Simulation summary

According to r²SCAN, SnZr2 in Pnma, #62 has a lattice constant a of 6.001 angstrom, a lattice parameter b of 4.842 angstrom and a lattice parameter c of 9.224 angstrom.
According to vdW-DF2, Zn3Hg2Se3Te2 in Cm, #8 has a V/N of 31.4 Å³ per atom.
At the GGA-PBEsol level, the (11-20) surface plane of CoOsBaO6 in P312, #149 (d_slab = 10.2 Å) shows an E_vac − E_CBM of 5.34 eV.
At the HSE12s level, the (110) surface plane of AlRhRuSi in F-43m, #216 (d_slab = 4.2 Å) (remark: doubtful) shows a density of states N(E) averaged over approximately E_F ± 0.2 eV of 0.393 states/eV per atom.
At the r²SCAN level, Hf4SiN3 in P63/mmc (remark: doubtful: the k-mesh, or the interpolation on it, may be too coarse) shows a density of states N(E) averaged over approximately E_F ± 0.4 eV of 0.356 states/eV per atom.
At the GGA-PBEsol level, the (110) surface of K2NbCl2Br4 in C2/m (11.7 Å film) shows a surface formation energy of 0.06 J/m^2.
At the r2SCAN+D3(BJ) level, an aluminum substitutional on titanium in SnTiS4 in P-3m1, #164 (12.5% Al doping) shows a calculated largest gap near E_F of 0.238 eV and a calculated highest occupied to lowest unoccupied eigenvalue gap of 0.000 eV.
At the GGA-PBEsol level, a neutral Ti-on-Nb antisite in Ti2NbAl3 in Cmmm (36-atom cell) shows a density of states N(E) averaged over approximately E_F ± 0.4 eV of 0.735 states/eV per atom.
At the GGA-PBEsol level, Ni5Ir5La2 in Pmmm, #47 shows a density of states N(E) averaged over approximately E_F ± 0.4 eV of 0.958 states/eV per atom, a G_VRH of 88.67 GPa, a Hill-averaged Young's modulus of 232.9 GPa and a Poisson's ratio (Voigt–Reuss–Hill average) of 0.313.
At the r²SCAN level, the (110) surface plane of PdPtFe2 in P4/mmm, #123 (d_slab = 3.8 Å) (remark: doubtful) shows a density of states N(E) averaged over approximately E_F ± 0.2 eV of 0.863 states/eV per atom.
At the MACE-MPA-0 (machine-learned potential) level, Sn3BiLa2O6Br3 in Cm, #8 shows a transverse sound velocity v_t of the polycrystalline aggregate of 2.014 km/s and an elastic-constant Debye temperature T_D of 243.2 K.
At the RS-DDH level, Sc substituting for Ti (site 2 of 2) in Sr2Ti3O8 in C2/m (1 in 6) shows a calculated largest gap near E_F of 3.714 eV, a calculated highest occupied to lowest unoccupied eigenvalue gap of 0.536 eV, a net spin magnetization integrated over the cell of 1 Bohr magnetons and a maximum spin magnetic moment on a single atom of 0.233 Bohr magnetons.
According to GGA-PBEsol, Nb3Ag in Fm-3m has a bulk elastic modulus of 178 GPa.
At the SG4 level, a nanosheet of SnTiSSe3 in Cm, #8 (layer count 1) (remark: doubtful) shows a work function of 5.65 eV.
At the r²SCAN level, the neutral antimony vacancy (site 2 of 3) in Pd3CaSr2Sb4 in P-4m2, #115 (cell size N_atoms = 30) shows an average outward breathing displacement of the defect's nearest neighbours of 0.080 angstrom and a displacement d_max of the most displaced host atom of 0.164 angstrom.
At the LDA level, LaFAt2 in R3m (remark: doubtful: it includes the strain energy of another functional's geometry) shows a formation energy of -2.52 eV atom⁻¹.